Computed values

Formula  Symmetry  System  Theory  Result
PtSnSe2S2  -  isolated sheet  PBEsol  alloy formation energy referenced to the corresponding SnPtS4 and SnPtSe4 sheets 18.83 meV atom⁻¹
titanium(III) nitride (TiN)  P63/mmc, no. 194  Cl incorporated on the N sublattice (Cl_{N}), 1 out of 18  PBEsol  mean density of states in a window of roughly ±0.4 eV centred on EF 0.407 states/eV per atom
Pt2SSeTe2  P3m1, no. 156  -  PET-OMat-S (machine-learned potential)  C44 28.43 GPa
carborundum (SiC)  P63/mmc, no. 194  neutral C monovacancy (V_{C}), Si-rich case, periodic cell with 36 atoms  PBEsol  formation energy 1.91 eV